Simulation summary

Calculations on tetragonal As4 Be1 Sn2 Zn1 (space group I4̄2m) with HSE06 yield a net magnetic moment μ of 0.00 μ_B/atom.
Calculations on rhombohedral Ge1 S2 Sc4 (space group R3̄m) with r2SCAN yield a net magnetic moment μ of 0.21 μ_B/atom.
With r2SCAN+rVV10, we obtain for monoclinic Eu5 Rh2 (space group C2/c) a net magnetic moment μ of 5.16 μ_B/atom.
With r2SCAN+rVV10, we obtain for rhombohedral B1 S3 Y4 (space group R3̄m) (remark: the magnetic order is undecided) a net magnetic moment μ of 0.08 μ_B/atom.